Simulation summary

* tetragonal YCdPb (I4/mmm, no. 139): r²SCAN calculated density 8.58 g/cm3, cohesive energy per atom 3.17 eV/atom, D(EF) 0.292 per eV per atom